Calculated properties

compound, case, functional, remark, result
"near-interfacial V_O defect with one N atom added, a-HfO2 on a-InGa3Zn2O8", 0.1 Å into the a-HfO2 from interface 2, HSE06, one site in one model; a metastable level; the glass itself may hold the carrier; includes a wider rearrangement of the stack; its depth differs with its charge; this method missed its lab check, transition level above valence band of amorphous InGa3Zn2O8 (+4/+3) 2.13 eV
an O vacancy near the interface of amorphous Al2O3 on amorphous InGa3Zn2O8, "4.0 Å into the amorphous Al2O3 from interface 2, at a site bonded to 3 Al", HISS, one site in one model; a metastable level in HSE06; the same calculation in HSE06 missed its lab check, transition level above valence band of amorphous InGa3Zn2O8 (+1/0) 3.47 eV